Calculated properties

According to TM, Tl2SeCl4Br2 in I4/mmm, no. 139 has an electron band mass of 0.54 mₑ.
At the rMGGAC level, Hg3MgS2Se2 in R3m, no. 160 shows an electron band mass of 0.11 mₑ.
According to r2SCAN, Be4ZnS2Se3 in I-4m2, no. 119 (remark: doubtful) has an electron band mass of 0.38 mₑ.
According to PBEsol, SbInF6 in R-3, no. 148 (ε_biax = -1.5% in the (0001) plane) (remark: doubtful) has an electron band mass of 0.66 mₑ.
According to PBEsol, PbHg2SeTe2 in Cm has an electron band mass of 0.16 mₑ.
According to r2SCAN, NaIF in I4/mmm, no. 139 has an electron band mass of 0.60 mₑ.
According to PBEsol, H2TaNbO6 in R3, no. 146 has an electron band mass of 0.62 mₑ.
According to r²SCAN-L, ZnCu2I4 in Fmm2, no. 42 has an electron band mass of 0.28 mₑ.
According to LAK, scandium phosphate in P6_222, no. 180 (with the lattice vectors of AlPO4) has an electron band mass of 0.59 mₑ.
According to WC, barium zincate in P3_121, no. 152 (under uniaxial strain of +1% in the [0001] direction) has an electron band mass of 0.35 mₑ.
At the LDA level, NbHf2AlO8 in I-4m2, no. 119 shows an electron band mass of 1.12 mₑ.
According to LDA, PbHgMg4Se4Te2 in Cm, no. 8 (ε_biax = +1.5% in the (010) plane) has an electron band mass of 0.21 mₑ.
According to PBEsol+D3(BJ), CdCu2SiTe4 in Ama2, no. 40 (under +2.25% shear between [100] and [010]) has an electron band mass of 0.08 mₑ.
At the r²SCAN+rVV10 level, β-lead(II) oxide (at p = 1 GPa) shows an electron band mass of 0.31 mₑ.
At the r²SCAN+D3(BJ) level, CH4N2Se in Pmc21 (+5.4% shear strain between [100] and [001]) shows an electron band mass of 2.12 mₑ.
According to r²SCAN+D3(BJ), C9H8BrNO2 in P-1, no. 2 (at p = 6 GPa) (remark: doubtful) has an electron band mass of 3.57 mₑ.
At the r²SCAN+rVV10 level, Al5GaP4As2 in Cm, no. 8 (+2% (001) biaxial strain, out-of-plane dimension fixed) shows an electron band mass of 0.25 mₑ.
At the LDA level, CaSbAsO6 in P-31m shows an electron band mass of 0.46 mₑ.
At the PBEsol level, CuBSSe in Cc, no. 9 (at p = 4 GPa) shows an electron band mass of 0.42 mₑ.
At the PBEsol level, TiHgCdSe4 in I-4, no. 82 shows an electron band mass of 0.57 mₑ.
At the HSE06 level, Zn2AlNSe2 in Cmc21 shows an electron band mass of 0.18 mₑ.
At the r2SCAN level, Sc3Ga2Al2N7 in R3m shows an electron band mass of 0.45 mₑ.
At the vdW-DF3-opt1 level, C4Cl6 in C2/m (at 3 GPa) (remark: doubtful) shows an electron band mass of 1.07 mₑ.
According to PBEsol, CdGePAs in I2_12_12_1, no. 24 (remark: doubtful: the gap is so narrow that the bands may be inverted) has an electron band mass of 0.03 mₑ.